DFT results

[r²SCAN] RbKSi2O5 (P21/c): mean Bader basin volume (Rb) = 28.1 Å³, mean Bader basin volume (K) = 19.5 Å³, mean Bader basin volume (Si) = 2.8 Å³, mean Bader basin volume (O) = 18.3 Å³
[r²SCAN] WMoRh2 (Pmm2): mean Bader basin volume (W) = 14.1 Å³, mean Bader basin volume (Mo) = 13.3 Å³, mean Bader basin volume (Rh) = 15.4 Å³
[r²SCAN] triclinic Nb3Se5 (P1): mean Bader basin volume (Nb) = 14.4 Å³, mean Bader basin volume (Se) = 24.9 Å³
[r²SCAN+rVV10] C5H10Cl3MoO2 (P-1): mean Bader basin volume (Mo) = 11.4 Å³, mean Bader basin volume (H) = 6.6 Å³, mean Bader basin volume (C) = 8.9 Å³, mean Bader basin volume (O) = 15.8 Å³, mean Bader basin volume (Cl) = 30.4 Å³
[r²SCAN+U] LiUCl5 (C2/c): mean Bader basin volume (Li) = 3.8 Å³, mean Bader basin volume (U) = 19.1 Å³, mean Bader basin volume (Cl) = 35.8 Å³
[r²SCAN] Sr2Ca5Sn3N2 (Cmmm): mean Bader basin volume (Sr) = 19.6 Å³, mean Bader basin volume (Ca) = 15.4 Å³, mean Bader basin volume (Sn) = 50.0 Å³, mean Bader basin volume (N) = 20.9 Å³
[r²SCAN] monoclinic CuAgAu (P21/m): mean Bader basin volume (Cu) = 11.3 Å³, mean Bader basin volume (Ag) = 16.2 Å³, mean Bader basin volume (Au) = 19.0 Å³
[r²SCAN] monoclinic Mo2CoPt8 (C2/m): mean Bader basin volume (Mo) = 12.3 Å³, mean Bader basin volume (Co) = 10.2 Å³, mean Bader basin volume (Pt) = 16.3 Å³
[r²SCAN+U] triclinic SrAg2PuCl8 (P-1): mean Bader basin volume (Ag) = 20.7 Å³, mean Bader basin volume (Sr) = 19.3 Å³, mean Bader basin volume (Pu) = 18.4 Å³, mean Bader basin volume (Cl) = 32.4 Å³
[r²SCAN+rVV10] rhombohedral YB (R-3m): mean Bader basin volume (Y) = 20.4 Å³, mean Bader basin volume (B) = 13.8 Å³
[r²SCAN] tetragonal BaPtGe3 (I4mm): mean Bader basin volume (Ba) = 24.3 Å³, mean Bader basin volume (Pt) = 24.6 Å³, mean Bader basin volume (Ge) = 19.8 Å³
[r²SCAN] orthorhombic Hf3CuN (Cmcm): mean Bader basin volume (Hf) = 15.4 Å³, mean Bader basin volume (Cu) = 20.9 Å³, mean Bader basin volume (N) = 11.9 Å³
[r²SCAN+U] monoclinic Fr2Ti2O5 (C2/m): mean Bader basin volume (Fr) = 35.9 Å³, mean Bader basin volume (Ti) = 7.8 Å³, mean Bader basin volume (O) = 16.2 Å³
[r²SCAN+rVV10] trigonal RbGaPaCl6 (P-31c): mean Bader basin volume (Rb) = 29.0 Å³, mean Bader basin volume (Ga) = 25.8 Å³, mean Bader basin volume (Pa) = 19.7 Å³, mean Bader basin volume (Cl) = 34.9 Å³
[r²SCAN+U] trigonal CsPdPuCl6 (P312): mean Bader basin volume (Cs) = 39.4 Å³, mean Bader basin volume (Pd) = 16.0 Å³, mean Bader basin volume (Pu) = 20.5 Å³, mean Bader basin volume (Cl) = 33.1 Å³
[r²SCAN] orthorhombic Y3Zn3Al8 (Immm): mean Bader basin volume (Y) = 16.6 Å³, mean Bader basin volume (Zn) = 20.4 Å³, mean Bader basin volume (Al) = 18.9 Å³
[r²SCAN] tetragonal Er2MgGe2 (P4/mbm): mean Bader basin volume (Er) = 17.9 Å³, mean Bader basin volume (Mg) = 11.5 Å³, mean Bader basin volume (Ge) = 30.2 Å³
[r²SCAN] monoclinic La4C5Cl2 (C2/m): mean Bader basin volume (La) = 21.7 Å³, mean Bader basin volume (C) = 15.3 Å³, mean Bader basin volume (Cl) = 31.9 Å³
[r²SCAN] orthorhombic HfTiAuN (Cmcm): mean Bader basin volume (Hf) = 13.0 Å³, mean Bader basin volume (Ti) = 9.9 Å³, mean Bader basin volume (Au) = 22.7 Å³, mean Bader basin volume (N) = 11.8 Å³
[r²SCAN] triclinic CaMoON2 (P1): mean Bader basin volume (Ca) = 11.9 Å³, mean Bader basin volume (Mo) = 9.7 Å³, mean Bader basin volume (O) = 12.6 Å³, mean Bader basin volume (N) = 13.7 Å³
[r²SCAN+rVV10] hexagonal CsTbS2 (P63/mmc): mean Bader basin volume (Cs) = 34.9 Å³, mean Bader basin volume (Tb) = 16.4 Å³, mean Bader basin volume (S) = 31.9 Å³
[r²SCAN] tetragonal Ti5AuGa2 (I4/mcm): mean Bader basin volume (Ti) = 12.5 Å³, mean Bader basin volume (Au) = 28.0 Å³, mean Bader basin volume (Ga) = 21.6 Å³
[r²SCAN] monoclinic VRhPt (C2/m): mean Bader basin volume (V) = 9.0 Å³, mean Bader basin volume (Rh) = 15.0 Å³, mean Bader basin volume (Pt) = 18.3 Å³
[r²SCAN] tetragonal LaRh2As2 (P4/nmm): mean Bader basin volume (La) = 20.7 Å³, mean Bader basin volume (Rh) = 18.4 Å³, mean Bader basin volume (As) = 17.9 Å³
[r²SCAN] tetragonal Hf4N5 (I4/m): mean Bader basin volume (Hf) = 10.7 Å³, mean Bader basin volume (N) = 14.0 Å³
[r²SCAN] tetragonal Ir2AuGa2 (P4/mbm): mean Bader basin volume (Ir) = 18.1 Å³, mean Bader basin volume (Au) = 18.5 Å³, mean Bader basin volume (Ga) = 10.8 Å³
[r²SCAN+rVV10] Nb7Te12 (C2/m): mean Bader basin volume (Nb) = 16.2 Å³, mean Bader basin volume (Te) = 32.3 Å³
[r²SCAN] tetragonal HfTiAu4 (P4/mmm): mean Bader basin volume (Hf) = 12.8 Å³, mean Bader basin volume (Ti) = 10.4 Å³, mean Bader basin volume (Au) = 20.7 Å³
[r²SCAN+rVV10] triclinic C13H12ClNO3S (P-1): mean Bader basin volume (C) = 10.6 Å³, mean Bader basin volume (H) = 6.5 Å³, mean Bader basin volume (O) = 16.6 Å³, mean Bader basin volume (N) = 13.9 Å³, mean Bader basin volume (S) = 5.6 Å³, mean Bader basin volume (Cl) = 30.6 Å³
[r²SCAN] tetragonal Y2Cu4Ga3Ge (P-4m2): mean Bader basin volume (Y) = 15.9 Å³, mean Bader basin volume (Cu) = 16.1 Å³, mean Bader basin volume (Ga) = 17.5 Å³, mean Bader basin volume (Ge) = 19.3 Å³
[r²SCAN+rVV10] Ba2AgO2Cl (R-3m): mean Bader basin volume (Ag) = 31.8 Å³, mean Bader basin volume (Ba) = 26.9 Å³, mean Bader basin volume (O) = 17.2 Å³, mean Bader basin volume (Cl) = 33.4 Å³
[r²SCAN+U] monoclinic NaCuCoO4 (P2/m): mean Bader basin volume (Na) = 8.3 Å³, mean Bader basin volume (Cu) = 7.1 Å³, mean Bader basin volume (Co) = 7.1 Å³, mean Bader basin volume (O) = 13.1 Å³